DFT results

According to DFT (r2SCAN), Au2Be in I4/mmm has a shear modulus G of 30.1 GPa, a tensile modulus of 84.6 GPa, a Poisson's ratio σ of 0.41, a ρ of 15.6 g/cm^3, a bulk modulus of elasticity of 149 GPa and a universal anisotropic index of 0.60. At the r2SCAN+rVV10 level, C22H18Ag4N4O8 in P-1 shows a shear modulus G of 11.2 GPa, a tensile modulus of 30.4 GPa, a Poisson's ratio σ of 0.36, a ρ of 2.78 g/cm^3, a bulk modulus of elasticity of 28.1 GPa and a universal anisotropic index of 3.4. According to DFT (r2SCAN), BaSnSr in F-43m has a shear modulus G of 13.2 GPa, a tensile modulus of 33.5 GPa, a Poisson's ratio σ of 0.27, a ρ of 4.09 g/cm^3, a bulk modulus of elasticity of 23.9 GPa and a universal anisotropic index of 0.44. At the r2SCAN+rVV10 level, I7SeTa3 in P6_3mc shows a shear modulus G of 19.6 GPa, a tensile modulus of 48.7 GPa, a Poisson's ratio σ of 0.24, a ρ of 7.37 g/cm^3, a bulk modulus of elasticity of 27.2 GPa and a universal anisotropic index of 3.2. At the r2SCAN+U level, TiO in P1 shows a shear modulus G of 117 GPa, a tensile modulus of 281 GPa, a Poisson's ratio σ of 0.20, a ρ of 4.97 g/cm^3, a bulk modulus of elasticity of 155 GPa and a universal anisotropic index of 0.08. Experimentally, TiO (rock salt, Fm-3m) has a density of 4.888 g/cm³. According to DFT (r2SCAN), In4MgRu in I4/mcm has a shear modulus G of 15.3 GPa, a tensile modulus of 42.9 GPa, a Poisson's ratio σ of 0.40, a ρ of 7.46 g/cm^3, a bulk modulus of elasticity of 72.2 GPa and a universal anisotropic index of 2.0. According to DFT (r2SCAN), MnRhRuZn in F-43m has a shear modulus G of 99.7 GPa, a tensile modulus of 256 GPa, a Poisson's ratio σ of 0.29, a ρ of 10.2 g/cm^3, a bulk modulus of elasticity of 199 GPa and a universal anisotropic index of 0.89. According to r2SCAN+rVV10, B12Br12Cs2 in R-3 has a shear modulus G of 4.2 GPa, a tensile modulus of 11.1 GPa, a Poisson's ratio σ of 0.32, a ρ of 3.47 g/cm^3, a bulk modulus of elasticity of 10.4 GPa and a universal anisotropic index of 0.80. At the DFT (r2SCAN) level, NbVInC in P-3m1 shows a shear modulus G of 101 GPa, a tensile modulus of 249 GPa, a Poisson's ratio σ of 0.24, a ρ of 7.67 g/cm^3, a bulk modulus of elasticity of 157 GPa and a universal anisotropic index of 0.09. According to DFT (r2SCAN), NiPtRh2 in I-4m2 has a shear modulus G of 120 GPa, a tensile modulus of 310 GPa, a Poisson's ratio σ of 0.29, a ρ of 14.2 g/cm^3, a bulk modulus of elasticity of 251 GPa and a universal anisotropic index of 0.49. At the DFT (r2SCAN) level, C4LaY in C2/m shows a shear modulus G of 42.7 GPa, a tensile modulus of 113 GPa, a Poisson's ratio σ of 0.32, a ρ of 4.94 g/cm^3, a bulk modulus of elasticity of 102 GPa and a universal anisotropic index of 6.4. At the r2SCAN+rVV10 level, magnesium gallium selenide in I-42m shows a shear modulus G of 21.0 GPa, a tensile modulus of 54.2 GPa, a Poisson's ratio σ of 0.29, a ρ of 4.58 g/cm^3, a bulk modulus of elasticity of 42.4 GPa and a universal anisotropic index of 1.9. At the r2SCAN+rVV10 level, AgAlAu2Te4 in I-42m shows a shear modulus G of 9.0 GPa, a tensile modulus of 25.7 GPa, a Poisson's ratio σ of 0.43, a ρ of 7.23 g/cm^3, a bulk modulus of elasticity of 58.0 GPa and a universal anisotropic index of 2.1. At the DFT (r2SCAN) level, Bi2La4O9 in P1 shows a shear modulus G of 24.0 GPa, a tensile modulus of 63.2 GPa, a Poisson's ratio σ of 0.32, a ρ of 6.22 g/cm^3, a bulk modulus of elasticity of 54.9 GPa and a universal anisotropic index of 1.3. At the DFT (r2SCAN) level, Au3CuSr4 in Pmm2 shows a shear modulus G of 18.6 GPa, a tensile modulus of 48.1 GPa, a Poisson's ratio σ of 0.29, a ρ of 7.14 g/cm^3, a bulk modulus of elasticity of 38.9 GPa and a universal anisotropic index of 0.16. At the DFT (r2SCAN) level, CrPd3Pt4 in I4/mmm shows a shear modulus G of 72.6 GPa, a tensile modulus of 196 GPa, a Poisson's ratio σ of 0.35, a ρ of 16 g/cm^3, a bulk modulus of elasticity of 219 GPa and a universal anisotropic index of 0.55. According to DFT (r2SCAN), magnesium metasilicate post-perovskite in Cmcm has a shear modulus G of 130 GPa, a tensile modulus of 326 GPa, a Poisson's ratio σ of 0.26, a ρ of 4.10 g/cm^3, a bulk modulus of elasticity of 223 GPa and a universal anisotropic index of 1.3. Experimentally, it has a bulk modulus of 205.4 GPa (post-perovskite, zero-pressure value from equation-of-state fit to high-pressure data, laser-heated diamond anvil cell). Experimentally, MgSiO3 (enstatite, Pbca) has a Poisson's ratio of 0.22. Experimentally, MgSiO3 (orthopyroxene, Pbca) has a density of 3.198 g/cm³. Experimentally, MgSiO3 (perovskite) has a shear modulus of 177 GPa (single crystal, aggregate average, Brillouin spectroscopy). Experimentally, MgSiO3 (phase not stated) has a Young's modulus of 90 GPa (ceramic). According to r2SCAN+rVV10, C9H13N5S2 in P-1 has a shear modulus G of 6.5 GPa, a tensile modulus of 17.1 GPa, a Poisson's ratio σ of 0.31, a ρ of 1.55 g/cm^3, a bulk modulus of elasticity of 12.7 GPa and a universal anisotropic index of 5.9. According to DFT (r2SCAN), PtS3Se2Y6 in C2/m has a shear modulus G of 46.2 GPa, a tensile modulus of 117 GPa, a Poisson's ratio σ of 0.27, a ρ of 5.97 g/cm^3, a bulk modulus of elasticity of 83.2 GPa and a universal anisotropic index of 1.0. According to DFT (r2SCAN), Y3Ga5ZrO14 in P321 has a shear modulus G of 33.9 GPa, a tensile modulus of 94.4 GPa, a Poisson's ratio σ of 0.39, a ρ of 5.45 g/cm^3, a bulk modulus of elasticity of 142 GPa and a universal anisotropic index of 1.6. According to DFT (r2SCAN), Co6MgTi5 in Immm has a shear modulus G of 91.6 GPa, a tensile modulus of 228 GPa, a Poisson's ratio σ of 0.25, a ρ of 6.41 g/cm^3, a bulk modulus of elasticity of 150 GPa and a universal anisotropic index of 0.00. At the DFT (r2SCAN) level, MgPd4Cu in C2/m shows a shear modulus G of 45.2 GPa, a tensile modulus of 123 GPa, a Poisson's ratio σ of 0.36, a ρ of 9.82 g/cm^3, a bulk modulus of elasticity of 150 GPa and a universal anisotropic index of 4.9. At the r2SCAN+rVV10 level, BaMg2Sb2 in I4/mmm shows a shear modulus G of 18.9 GPa, a tensile modulus of 48.6 GPa, a Poisson's ratio σ of 0.29, a ρ of 4.68 g/cm^3, a bulk modulus of elasticity of 38.0 GPa and a universal anisotropic index of 1.1. As measured, BaMg2Sb2 (Al2CaSi2 type, P-3m1) has a density of 4.47 g/cm³ (X-ray density). At the DFT (r2SCAN) level, Pr2Re3Si5 in P4/mnc shows a shear modulus G of 87.6 GPa, a tensile modulus of 223 GPa, a Poisson's ratio σ of 0.27, a ρ of 9.32 g/cm^3, a bulk modulus of elasticity of 158 GPa and a universal anisotropic index of 0.45.